[PET-OMat-S (machine-learned potential)] Mg4SnSe5 [No. 44]: bulk modulus K = 40 GPa
[GGA-PBEsol] SrZnO2 [No. 152]: bulk modulus K = 101 GPa
[PET-MAD-S 1.6 (machine-learned potential)] YScGa [No. 62]: bulk modulus K = 68 GPa
[PET-MAD-S 1.6 (machine-learned potential)] Li2AcBS4 [No. 121]: bulk modulus K = 64 GPa